{"compound": "orthorhombic perovskite NaMnF3", "method": "r2SCAN+U", "ρ [g/cm^3]": 3.55, "energy above the convex hull of competing phases [meV atom⁻¹]": -8, "observed": "density = 3.48 g/cm³"}
{"compound": "double perovskite Sr2CuIrO6", "method": "r2SCAN", "ρ [g/cm^3]": 7.14}
{"compound": "Ca5Mn2O4(OH)8", "space_group": "P-1", "method": "r2SCAN+U+rVV10", "ρ [g/cm^3]": 2.88, "energy above the convex hull of competing phases [meV atom⁻¹]": 42}
{"compound": "Ba5In5Pb", "space_group": "P-6m2", "method": "r2SCAN", "ρ [g/cm^3]": 6.04, "energy above the convex hull of competing phases [meV atom⁻¹]": 32, "cohesive energy per atom [eV per atom]": 2.91, "electronic density of states at the Fermi level N(E_F) [per eV per atom]": 0.35}